Calculated properties

crystal & case & method & remark & Hf-177 isotropic HFCC [MHz] & ¹⁷⁷Hf anisotropic hyperfine parameter b (A∥ = a + 2b) [MHz] \\
\hline
monoclinic hafnium dioxide & nearest-neighbor C_O–Si_Hf pair, charge -1, spin 1/2, on the O site with 4 Hf at a mean 2.20 Å, about C1 symmetry, nucleus: Hf with 6 O at 2.02 to 2.31 Å and 1 C at 2.33 Å, 2.33 Å from the atom with the most spin & HSE06 hybrid DFT & this charge is never the stable one; the isotropic part lacks core polarization & 6.78 & 2.66 \\